* tetragonal GaB₄P₄Sb (space group I4̄): LDA (remark: doubtful: it includes the strain energy of another functional's geometry) energy of formation -0.19 eV per atom
* Al2GeTe (space group I-42d): SCAN (remark: doubtful: it includes the strain energy of another functional's geometry) energy of formation -0.24 eV per atom
* TiNbRu2 (space group Cmcm): PET-OMat-S (machine-learned potential) energy of formation -0.44 eV per atom
* Ga2AlAsSb2 (space group I-4m2): r²SCAN energy of formation 0.07 eV per atom
* monoclinic Ba₂Fe₂Rh₂As₃P (space group C2): PBEsol energy of formation -0.79 eV per atom
* trigonal indium gallium aluminum nitride In₃GaAl₂N₆ (space group P3m1): r²SCAN energy of formation -0.58 eV per atom
* Sc4Ti4Si3Ge (space group I4mm): PET-OMat-S (machine-learned potential) energy of formation -0.70 eV per atom
* Sr2Pd3In (space group R-3m): r²SCAN energy of formation -0.68 eV per atom
* A15 Ti₃Au: PBEsol energy of formation -0.42 eV per atom
* orthorhombic intermetallic Mg₄NiRh (space group Cmmm): LDA energy of formation -0.26 eV per atom
* monoclinic KBO₂ (space group C2/m): LDA (remark: doubtful: it includes the strain energy of another functional's geometry) energy of formation -2.52 eV per atom [experiment: KBO2 (R-3c): formation enthalpy -994.96 kJ/mol (298 K)]
* Mo₂GaC MAX phase (space group P6₃/mmc): RPA@r²SCAN energy of formation -0.16 eV per atom
* NiAs-type SnCu (space group P63/mmc): PET-OMat-S (machine-learned potential) energy of formation -0.02 eV per atom
* orthorhombic hafnium nitride Hf₄N (space group Cmmm): LDA energy of formation -0.90 eV per atom
* tetragonal MgB₂GeN₄ (space group I4̄2m): PET-OMat-S (machine-learned potential) energy of formation -0.50 eV per atom
* trigonal Hf₃S₄Se₂ (space group P31m): vdW-DF3-opt1 energy of formation -1.62 eV per atom
* trigonal tungsten zirconium titanium nitride W₂ZrTiN₄ (space group P3m1): r²SCAN energy of formation -0.93 eV per atom
* YZrCu (space group P4/nmm): HSE06 energy of formation -0.09 eV per atom
* rhombohedral BaSb₂Te₄ (space group R3̄m): optB86b-vdW energy of formation -0.54 eV per atom
* orthorhombic barium iridium oxide BaIrO₂ (space group Cmcm): HSE06 (remark: doubtful: it includes the strain energy of another functional's geometry) energy of formation -1.61 eV per atom
* alpha-CdP₂: MS-PBEl energy of formation -0.12 eV per atom
* orthorhombic intermetallic Nb₅Cr (space group Cmmm): HSE06 energy of formation 0.23 eV per atom
* tetragonal ordered Si₀.₇₅Ge₀.₂₅S₂ (space group I4̄2m): HSE06+D3(BJ) energy of formation -0.73 eV per atom
* CoMoN2 (space group P63mc): PET-OMat-S (machine-learned potential) energy of formation -0.19 eV per atom